Simulation summary

- CaGe2 (space group I4/mmm): PET-OMat-S (machine-learned potential) B_0 51 GPa
- PtSTe (space group F-43m): PBEsol B_0 46 GPa
- NaAgCl2 (space group R3m): PBEsol B_0 26 GPa
- Nb2TiN3 (space group P2/m): PET-OMat-S (machine-learned potential) B_0 270 GPa
- SnSi3O8 (space group Immm): PBEsol B_0 256 GPa
- AsSbSeTe2 (space group R3m): PET-MAD-S 1.6+D3(BJ) (machine-learned potential) B_0 32 GPa
- TlSe-type KInS2: MACE-MPA-0 (machine-learned potential) B_0 24 GPa
- Na3SrYSe4 (space group P-43m): PET-OMat-S (machine-learned potential) B_0 30 GPa
- GaSc3N4 (space group P-43m): PBE B_0 142 GPa
- TaZrCu (space group I4mm): MACE-MPA-0 (machine-learned potential) B_0 121 GPa
- CrVPt2Cd2 (space group R3m): PET-OMat-S (machine-learned potential) (remark: not the ground state) B_0 104 GPa
- Ba3GeS4 (space group Pm-3m): MACE-MPA-0 (machine-learned potential) B_0 46 GPa
- TaNbN2 (space group P3m1): MACE-MPA-0 (machine-learned potential) B_0 227 GPa
- CsLaSn2S6 (space group P4/mmm): PET-OMat-S (machine-learned potential) B_0 54 GPa
- SiSn (space group Fm-3m): PBEsol B_0 75 GPa
- PbSrZr2O6 (space group Cmmm): PBEsol B_0 159 GPa